First-principles data

amorphous InGaZnO4 of low density (5.53 g/cm³), In atom (bonded to 5 O; 3.62 Å from the defect) at an O vacancy holding two H (charge 0; as two H on metals; the missing O was bonded to 2 In and 2 Zn; nearest metals In at 2.0 Å, Zn at 2.2 Å, In at 2.3 Å, Zn at 2.5 Å and Zn at 3.5 Å); DFT-r2SCAN (remark: not checked against measurements; a learned potential made the glass; with the core hole its sign may differ); In 1s XPS binding energy shift (initial-state approximation) referenced to the mean of all In sites in the defect-free film: 0.50 eV; initial-state indium 1s core-electron binding energy minus that of the same atom without the defect: 0.08 eV